First-principles data

crystal  symmetry  theory  net magnetic moment [μB per atom]
Fe2Sn2Si  Cmme  r2SCAN meta-GGA  0.00